Within r²SCAN, an O atom (bonded to 1 In, 1 Ga and 1 Zn; 3.27 Å from the defect) at an O vacancy (charge 0; the missing O was bonded to 2 In and 1 Ga; nearest metals Ga at 1.7 Å, In at 2.0 Å, In at 2.5 Å, Zn at 2.9 Å and In at 3.0 Å) in amorphous phase of InGaZnO4 (270 K/ps quench) (remark: not checked against measurements; a learned potential made the glass; with the core hole its sign may differ) is found to have an initial-state O 1s binding-energy shift (relative to its element's mean in the defect-free film) of 0.17 eV and an initial-state O 1s binding-energy shift (relative to the same atom without the defect) of -0.07 eV.